At the r2SCAN level, AuMnSb2 [No. 6] shows a gold electric field gradient (Vzz) of -2.97 ×10²¹ V/m² and a quadrupole asymmetry parameter for gold of 0.17.
At the r2SCAN level, Cu2F8La [No. 5] shows a μ_0M_s of 0.25 T and a P(EF) of -100 %.
At the r2SCAN+rVV10 level, GaSbSe5Sr2 [No. 36] shows a square root of the a-axis mean-square displacement of Sr at 298 K of 0.094 angstrom, a square root of the b-axis mean-square displacement of Sr at 298 K of 0.128 angstrom, a u_rms,∥c(Sr, 298 K) of 0.122 angstrom, a square root of the a-axis mean-square displacement of Ga at 298 K of 0.097 angstrom, a square root of the b-axis mean-square displacement of Ga at 298 K of 0.106 angstrom and a u_rms,∥c(Ga, 298 K) of 0.110 angstrom.
According to rVV10, SbAs [R3m] has a formation energy per atom of -0.01 eV atom⁻¹.
At the r2SCAN+U level, Ba2CoO6Sb [No. 12] shows an average Bader volume of Ba of 22.1 Å^3, an average Bader volume of Co of 7.5 Å^3, an average Bader volume of Sb of 8.8 Å^3 and an average Bader volume of O of 12.9 Å^3.
At the r2SCAN with HSE06 band edges level, Tb on the Ba site (TbBa) in Ba2N8Si5 [No. 31] (Wyckoff position 2a at (0, 0.14, 0.37), chemical potentials most favourable to the defect) (remark: further charges may be stable) shows a defect formation energy with EF halfway between the VBM and CBM of 0.48 eV.
According to HSE06 with spin–orbit coupling, Al0.75Ga0.25P0.4375Sb0.5625/AlAsSb (Sb content 68.75%) (substrate: InP(001)) (remark: the electron barrier from the first layer into the second and hole barrier from the first layer into the second missed their lab checks) has a conduction band discontinuity ΔEc (positive if higher in the second layer) of 0.052 eV.
At the r2SCAN level, Li7NbO6 [No. 146] shows a root-mean-square displacement of Li along one axis at 298 K of 0.107 angstrom, a root-mean-square displacement of Nb along one axis at 298 K of 0.062 angstrom and a root-mean-square displacement of O along one axis at 298 K of 0.080 angstrom.